Computed values

Calculations on CdPb3S4 in R-3m (on the lattice of Pb3CdSe4) with DFT (PBEsol) yield a mean distance to the nearest neighbour of 2.966 Å and a mean distance from the S site to its 6 nearest neighbours of 2.993 Å.
Calculations on NbZrW2C4 in P2/m (on the lattice of HfZrW2C4) with DFT (PBEsol) yield a bulk modulus of 302 GPa.
Calculations on RuCs2I6 in Fm-3m with SCAN+rVV10 (remark: doubtful: it includes the strain energy of another functional's geometry) yield an energy of formation of -1.09 eV/atom.
With DFT (r2SCAN), we obtain for SrCaNI in P-6m2 a volume of 24.9 Å³/atom.
Calculations on Hg8Ge in I4/mmm with DFT (r2SCAN) yield a density of 12.54 g/cm³, a mean distance to the nearest neighbour of 3.148 Å, a lattice constant a of 11.50 Å, a lattice constant c of 3.360 Å and a mean distance from the Hg site to its 12 nearest neighbours of 3.321 Å.
With DD-RSH-CAM, we obtain for Cu2Rb2STe in Amm2 (+1.5% uniaxial strain along [010]) a theoretical band gap of 3.46 eV.
With SCAN+rVV10, we obtain for Hg4SSe2Te in C2 (remark: doubtful: it includes the strain energy of another functional's geometry) an energy of formation of -0.16 eV/atom.
Calculations on GeSb4S7 in P-3m1 (+0.75% biaxial strain in the (0001) plane) with rev-vdW-DF2 yield a volume of 23.7 Å³/atom.